Calculated properties

Task: estimate the r2SCAN+U+rVV10 result for K2Ni(CO3)2·4H2O (P21/c) (at 300 K).
Answer: lattice thermal conductivity within one 100 nm grain (a) 1.1 W/(m K), lattice thermal conductivity within one 100 nm grain (b) 1.4 W/(m K) and lattice thermal conductivity within one 100 nm grain (c) 1.4 W/(m K)

Task: estimate the G0W0 from HSE06 result for cesium vanadium trioxide (Pbcm, orthorhombic) (at the r2SCAN geometry).
Answer: computed band gap 5.85 eV
Experimentally, it has an optical gap of 3.37 eV (powder, indirect, Tauc plot).

Task: estimate the r2SCAN meta-GGA result for Au1 La1 Zn11 (C2/m, monoclinic).
Answer: quadrupole coupling size (Au) 57.1 MHz and highest NQR line (Au) 32.9 MHz

Task: estimate the HSE06+SOC result for F1 P3 Sr5 (P6_3/mcm, hexagonal).
Answer: undoped Seebeck coefficient (900 K) 491 μV/K

Q: What does r2SCAN+rVV10 and r2SCAN give for Ag1 In5 Se4 Te4 (P-42m, tetragonal)?
A: The hole polaron mass is 1.0 m_e.

Task: estimate the r2SCAN+rVV10 with HSE06 band edges result for R-3m TlBiS2(01-12) on I4mm Pb2ZrTiO6(110) [perovskite (100)] (remark: this method missed its lab check).
Answer: conduction offset (film less substrate) -1.49 eV

Task: estimate the r2SCAN+rVV10 result for ZnInAsSe (R3m).
Answer: rms displacement along one axis at 0 K (Zn) 0.050 Å, rms displacement along one axis at 0 K (In) 0.042 Å, rms displacement along one axis at 0 K (As) 0.043 Å and rms displacement along one axis at 0 K (Se) 0.044 Å

Q: What does r2SCAN meta-GGA give for Ga2AsSb(110) contacted by Yb3Si5?
A: The interface energy is 0.04 J/m².

Q: What does r2SCAN meta-GGA give for amorphous Fe74Si14Zr12 (remark: a learned potential made the glass; the density missed its lab check)?
A: The Young's modulus is 134.686 GPa, the mean coordination by solid-angle shells is 12.435 and the mean bond length by solid-angle shells is 2.656 Å.

Q: What does r2SCAN meta-GGA give for 197Au Mössbauer spectroscopy of Au2 Zn1 Zr3 (P4/mmm, tetragonal)?
A: The quadrupole splitting (Au) is -1.18 mm/s, the field gradient Vzz (Au) is -11.1 ×10²¹ V/m² and the field gradient's asymmetry (Au) is 0.00.

Task: estimate the r2SCAN meta-GGA result for Au1 Nb1 Pd6 (P4/mmm, tetragonal).
Answer: field gradient Vzz (Au) 4.09 ×10²¹ V/m² and field gradient's asymmetry (Au) 0.00

Q: What does r2SCAN+SOC give for Fe1 Rh1 Se4 (P2_1/c, monoclinic)?
A: The orbital moments (spins along [−0.63 0 1], Fe) is 0.081 μB and the orbital moments (spins along b, Fe) is 0.070 μB.

Task: estimate the r2SCAN with HSE06 band edges result for Si at the vanadium position (Si(V)) in Ag2 As1 O6 V1 (P-1, triclinic) (under the most favorable growth conditions for the defect).
Answer: formation energy with Fermi level in mid gap 2.52 eV

Q: What does r2SCAN meta-GGA give for Ca1 In4 Ir1 (Cmcm, orthorhombic)?
A: The quadrupole coupling size (Ir) is 133 MHz and the highest NQR line (Ir) is 75.3 MHz.

Q: What does r2SCAN+rVV10 give for Pnnm Pd2B(110) on R-3m CuRhO2(10-14) (remark: this method failed a lab check: work of separation)?
A: The work of separation is 3.03 J/m².

Task: estimate the r2SCAN meta-GGA result for CuCdAlS3 (Cm).
Answer: rms displacement at 298 K (Cu, a) 0.142 Å, rms displacement at 298 K (Cu, b) 0.122 Å, rms displacement at 298 K (Cu, c) 0.134 Å, rms displacement at 298 K (Cd, a) 0.119 Å, rms displacement at 298 K (Cd, b) 0.122 Å and rms displacement at 298 K (Cd, c) 0.117 Å

Task: estimate the r2SCAN+SOC result for Ag2MnAlSe4 (I-4).
Answer: orbital moments (spins along c, Mn) 0.018 μB, orbital moments (spins along c, Se) 0.010 μB, orbital moments (spins along a, Mn) 0.022 μB and orbital moments (spins along a, Se) 0.011 μB

Task: estimate the HSE06+SOC result for WSe2 (P-6m2).
Answer: undoped conductivity over relaxation time (600 K) 7.4e-06 ×10¹⁸ per Ω m s

Task: estimate the HSE06 hybrid DFT result for Ba3ScIr2O9 (P-3m1).
Answer: computed band gap 0.35 eV

Q: What does r2SCAN+SOC give for electron carriers in Nb1 Ni1 Te5 (Cmcm, orthorhombic) (remark: The undoped crystal's own electrons and holes change the coefficient by 10 μV/K or more up to 10²⁰ per cm³ at 300 K, up to 10²⁰ at 600 K and up to 10²¹ at 900 K, and the second set's often at heavier doping and lower temperature too. Those values hang on the overlap, and on giving electrons and holes the same relaxation time. r2SCAN can close a real gap. HSE06 gives these bands no gap)?
A: The highest power factor over relaxation time (900 K) is 0.43 ×10¹⁰ W/(m K² s).

Q: What does HSE06+SOC give for p-type transport in Cl2 Cs1 Cu2 I1 (P2_1/m, monoclinic)?
A: The highest power factor over relaxation time (300 K) is 5.6 ×10¹⁰ W/(m K² s), the highest power factor over relaxation time (600 K) is 7.8 ×10¹⁰ W/(m K² s) and the highest power factor over relaxation time (900 K) is 8.0 ×10¹⁰ W/(m K² s).

Task: estimate the r2SCAN meta-GGA result for Au1 Pd2 (C2/c, monoclinic).
Answer: bulk modulus 170 GPa

Task: estimate the GW (G0W0 from r2SCAN) result for Cu3PSe2S2 (Pmn21).
Answer: computed least direct gap 1.48 eV, computed band gap with spin-orbit coupling 1.47 eV and computed least direct gap with spin-orbit coupling 1.47 eV

Task: estimate the r2SCAN+rVV10 shifted to the HSE06 gap result for CsTaSiS5 (P-1).
Answer: computed onset above band gap 0.07 eV and direct absorption at 589 nm 14 per μm